β-Ga2O3 (C2/m, #12), Ca_Ga defect, 6-coordinate Ga site, mean Ga–O bond length 2.00 Å, spin-only moments 1 μB (charge 0) and 0 μB (charge -1) by DD-r2SCAN (remark: the carrier changes its orbital on the way; the host also self-traps holes; such barriers missed their lab check, and real ones can be far lower) → ΔE_b for h⁺ capture (Marcus), initial charge state -1 0.01 eV
single Na atom adsorbed on Al(111) by RPBE (remark: the same calculation in r2SCAN+rVV10 missed its lab check on barriers) → lowest-barrier direction's hop activation energy 0.011 eV
pseudomorphic Al0.25Ga0.75N/GaN(0001), Al atom (bonded to 3 N at 1.85 Å; 2.1 Å from the defect's centre; 1.4 Å into the Al0.25Ga0.75N from the interface at the Ga face (0001) of GaN) at an N vacancy (charge +1; 3.5 Å into the Al0.25Ga0.75N from the interface at the Ga face (0001) of GaN) in a stack by PBEsol ΔSCF on HSE06 geometries (remark: atoms' shifts narrowly missed their lab check; one small model of the interface; the alloy is an ordered stand-in; the frozen core made Al's shifts 12% off in test molecules) → E_B(Al 2p, with defect) − E_B(Al 2p, same atom without defect) 0.76 eV, initial-state part of the defect-induced Al 2p BE shift (same atom, with vs. without the defect) 1.09 eV, Al 2p ΔBE, final-state part (with defect minus without, same atom) -0.33 eV
amorphous ternary oxide containing gallium and zinc in a mole ratio of 1 to 5, Ga atom (neighbours O at 1.82, 1.86 and 1.93 Å; nearest metal Zn at 2.57 Å; 1.89 Å from the defect) with the most spin in its sphere at an O vacancy holding one H (charge 0; as H on metal; the missing O was bonded to 1 Ga and 2 Zn; nearest metals Zn at 1.6 Å, Ga at 1.9 Å, Zn at 1.9 Å, Zn at 3.1 Å and Zn at 3.5 Å) by DFT (r2SCAN) (remark: not checked against measurements; a learned potential made the glass; it may ionize in a larger cell; this method's Ga and In couplings were 30 to 70% too small in two measured radicals; the isotropic part lacks core polarization; this form is never the stable one in HSE06) → isotropic hyperfine coupling a_iso of gallium-69 2057 MHz, ⁶⁹Ga principal hyperfine coupling (smallest in magnitude) 1981 MHz, ⁶⁹Ga hyperfine principal value (intermediate in magnitude) 1985 MHz, principal ⁶⁹Ga HFCC (largest in magnitude) 2206 MHz
amorphous ternary oxide containing indium and zinc in a mole ratio of 1 to 5, Zn atom (bonded to 4 O; 3.07 Å from the defect) at interstitial H (charge -1; as H on metal; nearest metals Zn at 1.7 Å, Zn at 1.8 Å, Zn at 2.2 Å, Zn at 2.7 Å and Zn at 2.7 Å) by HSE06 on r2SCAN geometries (remark: such values missed their lab check; a learned potential made the glass; usually not the lowest form at this charge) → C_Q(⁶⁷Zn) -6.6 MHz
HfSiO4 (I41/amd, #141), F_O-N_O associate, charge +1, spin 1/2, about Cs symmetry, nucleus: N with 1 Si at 1.74 Å and 2 Hf at 2.19 to 2.28 Å, part of the defect and with the most spin by hybrid DFT (HSE06) → ¹⁴N Fermi contact hyperfine constant 23.2 MHz, nitrogen-14 anisotropic hyperfine parameter (A∥ − a)/2 39.0 MHz, ¹⁴N quadrupole coupling constant e²qQ/h 5.70 MHz, asymmetry of the EFG tensor 0.24, spin density integrated over the atom's Voronoi cell 0.869 electrons, net s-electron spin within the atom's projector augmented-wave sphere 0.019 electrons
Al3Sc intermetallic (Pm-3m, #221), L1_2, 4 GPa constant pressure, shear in the [11-2] direction on the (111) plane, other stress components relaxed, stress and strain referenced to the state under pressure by RPBE → τ_true at shear strain γ = 19.9% 6.90 GPa, τ_true at shear strain γ = 21% 6.90 GPa, τ_true at shear strain γ = 22.8% 6.67 GPa, τ_true at shear strain γ = 24.5% 6.09 GPa
F-covered Si(111) at 19.5 F atoms/nm², starting from the clean (2×2) reconstruction with adatoms and rest atoms, reaction F(g) → F(surface), surface unit cell of 1.53 nm² by RPBE//r2SCAN+rVV10 (remark: r2SCAN+rVV10 missed its lab check on metals; a rebuilt layer, which a real surface needn't reach) → integral reaction energy at this coverage, averaged from zero coverage -4.88 eV
clausthalite (PbSe), Nb_Pb defect by DD-RSH-CAM (remark: a further charge may be stable; this method missed its lab check) → lowest stable net charge 0.00 e
SiO2 (amorphous, surface OH: 4.1 nm⁻²), band of the bend of OH bonded to Si (mixed with the motion of the slab's own bonds; the lower in wavenumber of 2 such; one mode per cell) at the reacting site before the step O-H* + SiCl4 → O-SiCl3* + HCl, 1.5 nm² supercell by rev-vdW-DF2 (remark: such values missed their lab check in r2SCAN+rVV10; one small patch, and a learned potential made the glass; less sure, as it couples to atoms that were held) → band position (harmonic approximation) 817 cm^-1
(0001)-oriented wurtzite Al0.67Sc0.33N between short-circuited titanium-terminated TiN(111) electrodes, 8 cation planes thick, ordered alloy with zigzag chains of the rarer cation, rock-salt TiN strained to fit the film, abrupt single-domain model, polarized from bottom to top, with one added N atom in the layer of cation plane 4 from the bottom, one per 55 Å², neutral cell, planes counted from the interface that the polarization points away from by r2SCAN+rVV10 (remark: not checked against measurements; the electrode is strained by up to 5.6%) → out-of-plane polar cation–anion displacement δ_z in cation plane 7 0.48 Å, out-of-plane polar cation–anion displacement δ_z in cation plane 8 0.51 Å
In-Ga-Zn oxide (amorphous, 1:1:2 metal atomic ratio), Zn atom (bonded to 4 O at 1.90 to 2.06 Å), quenched structure 7, no defects by LAK on r2SCAN geometries (remark: such values missed their lab check; a learned potential made the glass) → C_Q(⁶⁷Zn) 22.1 MHz